Calculated properties

| compound | space group | case | functional | substitution energy [eV] |
|---|---|---|---|---|
| tetragonal strontium sulfide SrS₂ | I4/mcm, tetragonal | phosphorus at the sulfur position (PS), site fraction 1/16 | SevenNet-0 (machine-learned potential) | 1.21 |